Q: What does r2SCAN meta-GGA give for IrCsHF6 in P1?
A: The field gradient Vzz (Ir) is -30.0 ×10²¹ V/m² and the field gradient's asymmetry (Ir) is 0.69.

Task: estimate the r²SCAN+U with HSE06's shift result for a-Al-Si-La-O (cation ratio Al:Si:La = 56:30:14) (remark: a learned potential made the glass).
Answer: theoretical Tauc gap 6.271 eV and refractive index at 633 nm 1.686

Task: estimate the r2SCAN meta-GGA result for calcium molybdenum nitride (Ca5MoN5) in Pbcm.
Answer: energy above hull 8 meV/atom

Task: estimate the r²SCAN with spin–orbit coupling result for positive charge carriers (holes) in MoW3Se6S2 in P3m1 (remark: The undoped crystal's own electrons and holes change the coefficient by 10 μV/K or more up to 10¹⁸ per cm³ at 600 K and up to 10¹⁹ at 900 K, and the second set's often at heavier doping and lower temperature too. Those values, of which some even have their sign reversed, hang on the gap, and on giving electrons and holes the same relaxation time. r2SCAN usually makes a gap too narrow. HSE06 gives these bands a gap of 0.78 eV).
Answer: highest power factor over relaxation time (300 K) 6.5 ×10¹⁰ W/(m K² s), highest power factor over relaxation time (600 K) 14 ×10¹⁰ W/(m K² s) and highest power factor over relaxation time (900 K) 24 ×10¹⁰ W/(m K² s)

Q: What does HSE06 with spin–orbit coupling give for electrons in Y2ZnS4 in Pnma?
A: The highest power factor over relaxation time (600 K) is 27 ×10¹⁰ W/(m K² s) and the highest power factor over relaxation time (900 K) is 37 ×10¹⁰ W/(m K² s).

Task: estimate the r²SCAN with spin–orbit coupling result for intermetallic YMg14Mn in P-6m2.
Answer: magnetic anisotropy constant 0.0032 MJ/m³ and magnetic anisotropy energy 0.0074 meV per magnetic atom

Task: estimate the r2SCAN meta-GGA result for intermetallic Y2Ru3Ir in R-3m.
Answer: field gradient Vzz (Ir) -16.9 ×10²¹ V/m², field gradient's asymmetry (Ir) 0.00, quadrupole coupling size (Ir) 334 MHz and highest NQR line (Ir) 167 MHz

Task: estimate the r²SCAN+rVV10 result for P-6m2 WN(10-12) on P42/nmc ZrO2(001) (remark: this method failed a lab check: work of separation).
Answer: work of separation 1.89 J/m²

Task: estimate the HSE06 with spin–orbit coupling result for n-type conduction in lanthanum silver tin sulfide (La3AgSnS7) in P63.
Answer: Seebeck coefficient at 600 K (doping 1e+21 per cm³) -107 μV/K

Task: estimate the r2SCAN meta-GGA result for the neutral point defect V_Sn in intermetallic LaZnSn in P63/mmc (Sn-rich).
Answer: unrelaxed formation energy 3.35 eV

Task: estimate the r²SCAN+rVV10 with HSE06 band edges result for the Bi2Te2Se (0001) (R-3m)/MgAl2Se4 (0001) (R-3m) heterojunction (remark: this method missed its lab check).
Answer: valence offset (film less substrate) -0.06 eV and conduction offset (film less substrate) -1.77 eV

Task: estimate the HSE06 with spin–orbit coupling result for positive charge carriers (holes) in intermetallic Li4Ba3Sn8 in C2/m.
Answer: Seebeck coefficient at 300 K (doping 1e+20 per cm³) -34 μV/K

Q: What does r²SCAN shifted to the HSE06 gap give for strontium manganese platinum oxide (SrMnPtO6) in P312?
A: The refractive index at 589 nm is 1.10.

Q: What does r²SCAN with spin–orbit coupling give for scandium titanium arsenide (ScTiAs2) in R-3m?
A: The magnetic anisotropy constant is -0.048 MJ/m³ and the magnetic anisotropy energy is -0.023 meV per magnetic atom.

Task: estimate the r2SCAN meta-GGA result for CuPtRhMg3Y3 in P-6.
Answer: field gradient Vzz (Pt) 18.6 ×10²¹ V/m² and field gradient's asymmetry (Pt) 0.00

Q: What does r2SCAN meta-GGA give for amorphous Sr0.7Y0.3O1.15 on GaN (remark: a learned potential made the glass)?
A: The insulator density is 4.418 g/cm³ and the insulator's optical permittivity is 3.392.

Q: What does r2SCAN meta-GGA give for amorphous antimony-selenium (7 at.% Sb and 93 at.% Se)?
A: The static dielectric constant is 8.787.

Task: estimate the r2SCAN meta-GGA result for iridium-193 Mössbauer spectra of intermetallic La3Ir2Ga2 in Pbcm.
Answer: quadrupole splitting (Ir) 6.19 mm/s, field gradient Vzz (Ir) 39.7 ×10²¹ V/m² and field gradient's asymmetry (Ir) 0.26

Q: What does r²SCAN with spin–orbit coupling give for rubidium vanadium bromide (Rb3V2Br9) in P63/mmc?
A: The magnetic anisotropy constant is -0.26 MJ/m³ and the magnetic anisotropy energy is -0.35 meV per magnetic atom.

Q: What does r²SCAN with hybrid band edges give for an Al0.7Nd0.3O1.5/1L-WS2 stack (remark: a learned potential made the glass; this method failed its lab check; 4f levels left out)?
A: The electron barrier is 2.778 eV.

Task: estimate the r2SCAN meta-GGA result for intermetallic Ta4W3Fe in Pmmm.
Answer: mean spins by Hirshfeld partitioning (Fe) 1.48 μB

Q: What does r²SCAN with spin–orbit coupling give for NaFe(SeO4)2 in C2/m?
A: The orbital moments (spins along [0.79 −0.20 1], Fe) is 0.015 μB and the orbital moments (spins along [−0.87 0.79 1], Fe) is 0.015 μB.

Q: What does r2SCAN meta-GGA give for iridium-193 Mössbauer spectra of actinium ruthenium iridium germanide (AcRuIrGe2) in I-4m2?
A: The quadrupole splitting (Ir) is 1.00 mm/s, the field gradient Vzz (Ir) is 6.52 ×10²¹ V/m² and the field gradient's asymmetry (Ir) is 0.00.

Task: estimate the r²SCAN+U+rVV10 shifted to the HSE06 gap result for copper nickel bromide (Cu2NiBr8) in P-1.
Answer: theoretical onset above band gap 0.08 eV, onset of direct absorption at 10 per μm 1.85 eV, direct absorption at 589 nm 23 per μm and efficiency of an ideal solar cell 0.5 μm thick by direct absorption 26.6 %